formula, space group, system, functional, remark, result
reaction Al(C2H5)3* → Al(C2H5)2* + C2H5* on Al-terminated γ-TiAl(110) precovered with 8.8 CH3 per nm², -, 1.37 nm² cell, RPBE//rev-vdW-DF2, the layer has a lower arrangement that the search missed; the surface itself rearranges; the search may have missed a lower arrangement of the layer; may include a further rebuilding of the surface; the layer is metastable; it binds differently on the clean surface, "ΔE_a,app (covered − clean), with gas-phase reference states 3.46 eV"
Zn transport along the (11-24)/[1-100] symmetric tilt grain boundary in hexagonal close-packed Ru, -, -, RPBE, the same calculation in r2SCAN missed its lab check, "excess energy of Zn on a substitutional site over the most favorable Zn configuration there 0.00 eV; energy of the Zn_Ru–v_Ru pair above the most favourable Zn configuration there 1.30 eV; ΔE_int for Zn (interstitial or interstitialcy, relative to the most stable Zn state there) 0.85 eV"
Os, P63/mmc, Ni on Os's site, RPBE on r²SCAN geometries, not checked against measurements, heat of solution of Ni from bulk nickel 0.62 eV
zinc blende GeSi, -, "Co_{Si}, ordered model, neutral, 1 unpaired electron", PBEsol, "rough, as its electronic state depends on the k-points", Co-Ge bond length (3 nearest Ge atoms) 2.28 Å; Co–Ge bond-stretching stiffness for each of the 3 Ge atoms closest to Co 7.3 eV/Å²; 4th shortest Co–Ge interatomic distance 2.29 Å; spring constant along the line from cobalt to the 4th closest germanium atom 7.9 eV/Å²
W_Ge-doped rutile-type GeO2 (P42/mnm) at 4.17% Ge-site occupancy (1.5×10^21 cm^-3), -, "periodic array of neutral dopants, at the undoped r2SCAN lattice, site symmetry mmm, no spin-orbit coupling", TASK on r²SCAN geometries, "not checked against measurements; another form is close in energy, and other methods may prefer it", "⟨E⟩ − E_VBM of the lowest minority-spin W d conduction-band level 5.03 eV; bottom of the lowest minority-spin W d level in the conduction band, above the valence band edge 4.94 eV; top of the lowest W d level in the minority-spin channel of the conduction band above the valence band maximum 5.09 eV; fractional occupation of the lowest minority-spin W d level in the CB 0.0 %; W weight of the lowest minority-spin W d level in the conduction band 65 %"
"amorphous mixed oxide of indium, gallium and zinc in the atomic proportions 2:2:1", -, "mean spectrum of 8 random O atoms, defect-free, quenched sample 7, 1 eV broadening, energy scale calibrated to ZnO's measured peak", r²SCAN with a full core hole, such values missed their lab check; a learned potential made the glass, leading-edge position of the O K-edge XAS at σ_abs = 0.25 Mb 532.21 eV; centroid energy of the O K-edge absorption spectrum between 528 and 548 eV 538.58 eV; location of the 1st of 2 maxima in the O K-edge absorption cross-section 534.4 eV; O K-edge XAS peak position (peak 2 of 2) 537.2 eV
amorphous Ga-Zn oxide (Ga:Zn = 1:5), -, "H atom (neighbours Zn at 1.63 Å (which has 3 O), Zn at 1.87 Å (3 O); nearest O at 2.49 and 2.70 Å) at an O vacancy holding one H (charge -1; as H on metal; the missing O was bonded to 1 Ga and 2 Zn; nearest metals Ga at 1.5 Å, Zn at 1.5 Å, Zn at 1.9 Å, Zn at 3.1 Å and Zn at 3.2 Å)", HSE06 on r²SCAN geometries, "such values missed their lab check, which had only other elements; a learned potential made the glass; it may ionize in a larger cell; metals trap two of the electrons, and in HSE06 such forms are almost never as stable as charge +1", ²H quadrupole coupling C_Q (eQV_zz/h) 0.047 MHz; EFG asymmetry parameter η 0.58
baddeleyite-type HfO2, -, "N_{i}-Zr_{Hf}, charge +2, spin 1/2, about C1 symmetry", PBEsol on HSE06 geometries, -, net unpaired spin on all hafnium atoms combined 0.04 electrons; net unpaired spin on all nitrogen atoms combined 0.61 electrons; net unpaired spin on all oxygen atoms combined 0.36 electrons; net unpaired spin on all zirconium atoms combined -0.01 electrons
CH3(ad) on a Rh(211) slab preloaded with 1.7 acac ligands per nm², -, "1.78 nm² cell, acac: acetylacetonate", r²SCAN+rVV10//rev-vdW-DF2, the same calculation in rev-vdW-DF2 missed its lab check on clean surfaces; the slab's lower magnetic state isn't used; the clean surface's cell may differ in width, "E_ads − E_ads(clean surface), positive if weaker 0.01 eV"
"Ge(100)-(2×1), with one OH and one H on each dimer, and every OH on the same side of the row", -, "band of the antisymmetric Hf-N stretch of N bonded to two C and Hf (mixed with the rock of CH3 bonded to N; symmetric N-C stretch of CH3 bonded to N; one mode per cell) at the reacting site after the step O-H* + Hf(NMe2)4 → O-Hf(NMe2)3* + HNMe2, 1.3 nm² cell", rev-vdW-DF2, the product may have lower forms, vibrational frequency in the harmonic approximation 529 cm⁻¹
F-43m GaSb containing 5.5×10²⁰ cm⁻³ of Pb_Ga defects (3.12% of Ga sites), -, "periodic array of neutral dopants, at the undoped r2SCAN+rVV10 lattice, no spin-orbit coupling", r2SCAN, not checked against measurements; its carriers are neither clearly free nor bound, "theoretical E_g(doped) − E_g(undoped), taken between host-like band edges -0.049 eV"
a C vacancy with added 4 H near the interface of SiO2 on the polar faces of 4H-SiC, -, "3.8 Å into the 4H-SiC from interface 1, the Si face, (0001), of 4H-SiC against SiO2", HSE06, one site in one model; this method missed its lab check, "ε(+2/0) − E_VBM, 4H-SiC 0.59 eV"
GaN(0001) fully capped at the top Ga atoms by NH2 (three in four) and NH3 (one in four), -, "recoil ejection of NH3 from the surface, kick along the outward normal to the group NH3 as a whole, which has 1 N-Ga bond to the surface and whose N lies 0.55 Å below the highest atom, 1.05 nm² cell at 0 K, one trajectory after a recoil of 2.521 eV", r²SCAN molecular dynamics, "may be off, as the trajectory didn't conserve energy well", backward pull on the NH3 unit 134.8 fs into the trajectory 0.01 eV/Å
gas-phase dissociative ionization e⁻ + WHEt5 → WEt5⁺ + H + 2 e⁻, -, -, r²SCAN-D4//ωB97X-D3(BJ), not checked against measurements, reaction threshold energy from thermochemistry at 0 K 7.98 eV
fluorine-terminated m-ZrO2(-111) with a F surface density of 18.0 nm⁻², -, "reaction Zr(acac)* + F* + Hacac(g) → Zr(acac)2* + HF(g) at a top Zr atom (originally bonded to 6 F; already out on the surface, 6.4 Å from its lattice site), in a rebuilt form of the surface, 1.33 nm² cell", RPBE//r²SCAN+rVV10, "not checked against measurements; includes a rearrangement of the surface; the last uptake includes an O atom's return to its site; the surface has many rebuilt forms, and lower ones may exist; the surface is metastable, as it has a lower form", reaction energy for uptake of the ligand 0.20 eV
"Si(SiH3)3-Br + HF2⁻ (Si-Br cleavage in water, cluster model of halogen-etched Si)", -, "4 further explicit waters, etchant at 1 mol/L, associative path", B3LYP-D4/C-PCM, "this method missed its lab check; rough, as its top isn't a saddle", ΔG at 25 °C from the lower to the upper of the two points defining the ωB97M-V barrier 30.8 kJ mol⁻¹